Computed values

When the etch step *Al + *OH + HCl(g) → *Al-Cl + H2O(g) (HCl turning OH into H2O) on (OH + H)/AlN(10-10) (1 OH per top Al site, 1 H per top N site) (cell area 0.93 nm²) is calculated with r²SCAN+rVV10 (remark: the surface is metastable, as it has a lower form), the new Al-Cl bond length in the product is 2.16 Å.